Computed values

Calculations on MoW2S9 (Cmmm, No. 65) (at 4 GPa) with r2SCAN meta-GGA yield a density of states within about 0.4 eV of the Fermi energy of 0.547 states/eV per atom.